NbNOF6 (space group R3, No. 146) / BSE on r²SCAN / X-ray linear dichroism (XLD) at the oxygen K edge 15.69 Mb / Bethe-Salpeter exciton binding energy E_b of the first O 1s absorption peak 8.4 eV
NOP2F11 (space group P1, No. 1) / BSE on r²SCAN / X-ray linear dichroism (XLD) at the oxygen K edge 15.36 Mb / Bethe-Salpeter exciton binding energy E_b of the first O 1s absorption peak 8.0 eV
K4O2F2 (space group C2/m, No. 12) / BSE on r²SCAN / X-ray linear dichroism (XLD) at the oxygen K edge 14.80 Mb / Bethe-Salpeter exciton binding energy E_b of the first O 1s absorption peak 4.4 eV
BaAg2(O2)Br2 (space group I4/mmm) / BSE on r²SCAN / X-ray linear dichroism (XLD) at the oxygen K edge 13.28 Mb / Bethe-Salpeter exciton binding energy E_b of the first O 1s absorption peak 1.5 eV
BiBO3 (bismuth orthoborate) (space group R-3c, No. 167) / BSE on r²SCAN / X-ray linear dichroism (XLD) at the oxygen K edge 1.56 Mb / Bethe-Salpeter exciton binding energy E_b of the first O 1s absorption peak 0.4 eV
(NO)(PF6) (nitrosyl hexafluorophosphate) (space group P-1, No. 2) / BSE on r²SCAN / X-ray linear dichroism (XLD) at the oxygen K edge 15.57 Mb / Bethe-Salpeter exciton binding energy E_b of the first O 1s absorption peak 8.0 eV
OF7P (space group P-1, No. 2) / BSE on r²SCAN / X-ray linear dichroism (XLD) at the oxygen K edge 24.11 Mb / Bethe-Salpeter exciton binding energy E_b of the first O 1s absorption peak 9.3 eV
RuO2F2 (space group Cmce, No. 64) / BSE on r²SCAN / X-ray linear dichroism (XLD) at the oxygen K edge 9.35 Mb / Bethe-Salpeter exciton binding energy E_b of the first O 1s absorption peak 2.7 eV